{"formula": "rhombohedral C₂CdEuO₆", "sg": "R3̄", "xc": "r2SCAN meta-GGA", "formation energy [eV per atom]": -1.92}
{"formula": "orthorhombic BiPtSb", "sg": "Pca2₁", "xc": "r²SCAN+rVV10", "formation energy [eV per atom]": -0.39}
{"formula": "hexagonal AuNaTe", "sg": "P6₃/mmc", "case": "NSP calculation", "xc": "r²SCAN+rVV10", "formation energy [eV per atom]": -0.57}
{"formula": "orthorhombic Cs₂O₂SSn", "sg": "Cmcm", "xc": "GGA-PBE", "formation energy [eV per atom]": -1.42}
{"formula": "matlockite-type BrFPb", "xc": "r2SCAN meta-GGA", "formation energy [eV per atom]": -1.86}
{"formula": "rhombohedral LaN₂U", "sg": "R3̄m", "xc": "GGA-PBE", "formation energy [eV per atom]": -1.34}
{"formula": "RbYbSe2", "sg": "R-3m", "xc": "r2SCAN meta-GGA", "formation energy [eV per atom]": -1.79}
{"formula": "MnV2O5", "sg": "P-1", "xc": "PBE+U", "formation energy [eV per atom]": -2.35}